First-principles data

## Ge2STe (010) (Cm), 8.1 Å thick
r2SCAN results
IP: 5.1 eV

## TiCoNi2Al2 (Amm2)
EAM (force field) results
remark: doubtful: it relaxed to a cell whose proportions differ from the given one's by over 8%
V/N: 14 Å³/atom

## MgZnSi2N4 (Pc)
optB88-vdW results
remark: doubtful: it includes the strain energy of another functional's geometry
ΔEf: -1.2 eV/atom

## BaPtSi (001) (P213), 9.9 Å thick
PBE results
E_vac − EF: 3.0 eV

## L1₀-ordered AuAg
PBE results
ΔEf: -0.1 eV/atom
lab value: Ag0.5Au0.5 (alloy, Fm-3m): formation enthalpy -0.95 kcal/mol (solid solution)

## Ga3Al2AsSb4 (Cm)
SevenNet-0 (machine-learned potential) results
polycrystalline shear modulus in the Voigt-Reuss-Hill approximation: 18.15 GPa
VRH Young's modulus: 48.17 GPa
ν_VRH: 0.327
empirically estimated Vickers hardness: 2.740 GPa
longitudinal sound speed in the polycrystalline material: 3.845 km/s
shear sound speed (polycrystalline): 1.949 km/s

## Ag3Al4 (I4/mmm), B on the Al site (next to 4 Ag and 8 Al), 1 of 20 replaced
LDA results
remark: doubtful: it includes the strain energy of another functional's geometry
energy of substitution: 2.0 eV

## RbAuI2Br (P-1)
PBE results
remark: doubtful: the gap is so narrow that the bands may be inverted
CBM effective mass: 0.12 mₑ

## HfPtS2Te2 (Pm), sheet, 2 layers
PBE+D3(BJ) results
average distance from each atom to its closest neighbor: 2.528 Å
height difference Δz between the highest and lowest atoms: 9.402 Å
average layer spacing d_avg: 6.046 Å

## MoAg (P21/m)
EAM (force field) results
remark: doubtful; without LO-TO splitting
highest phonon wavenumber at q = 0 (without LO–TO splitting): 190 cm^-1

## Sn2Ge6S3Se5, isolated sheet
r2SCAN results
remark: doubtful: it relaxed to a cell whose proportions differ from the given one's by over 8%
CBM effective mass: 0.34 mₑ

## K2CdZnBi2 (11-20) (P-6m2), 9.6 Å thick
PBE+D4 results
calculated Eg: 0.6 eV

## Fe2CoNiB4 (Pm), Al substituting for B (next to 2 B, 2 Co, 3 Fe and 2 Ni), 12.5% Al
LDA results
a-axis length: 3.995 Å
b-axis lattice constant: 3.114 Å
lattice parameter c: 5.141 Å
⟨dNN⟩ (dopant site, 9-fold coordination): 2.212 Å
atomic volume change ΔΩ/Ω0: 6.900 %

## CuPt-ordered InGaAs2 (R3m), Zn on the In site, 14.3% zinc-substituted, -1% equibiaxial strain in (0001) ∥ cubic {111}
PBEsol results
calculated electronic gap between occupied and empty levels: 0.000 eV

## TaAsBr (R3m), isolated sheet, layer count 1
r2SCAN results
electronic density of states near the Fermi level (within about 0.2 eV): 1.012 states/eV per atom

## Co2Ni (0001) (P-3m1), 18.0 Å thick
MEAM (force field) results
surface formation energy: 1.7 J/m²